Q: What does PBE give for the (11-20) surface of InGaZnO4 (R3m) (8.4 Å film)?
A: The surface energy is 0.96 J/m².

Q: What does r2SCAN+rVV10 give for a (100)-oriented tetragonal tungsten trioxide surface (P4/ncc, #130) (10.5 Å thick film)?
A: The surface energy is 1.06 J/m².

Task: estimate the PBE result for a (010)-oriented orthorhombic PtNiGeSi surface (Pmc2_1, #26) (18.0 Å thick film).
Answer: surface energy 1.62 J/m²

Q: What does PET-OMAD-S (machine-learned potential) give for the (11-20) surface of InGa2Al2As5 (R3m) (8.1 Å film)?
A: The surface energy is 0.63 J/m².